OH-terminated m-HfO2(-111) (terminal OH: 2.3 nm⁻², bridging OH: 2.3 nm⁻²), surface Hf atom (bonded to 6 O, and to N of the adsorbate; 1.5 Å below the adsorbate-free surface's top heavy atom) beside intact adsorbed HfCp(NMe2)3, θ = 0.76 nm⁻²; r2SCAN ΔSCF on r2SCAN+rVV10 geometries (remark: its lab check passed, but had no case like this; its calibration, in a metal, may not carry over; less sure for a transition metal in a compound); Hf 4f7/2 binding energy (referenced to the vacuum level of the adsorbate-free surface, calibrated to one measured line) 21.45 eV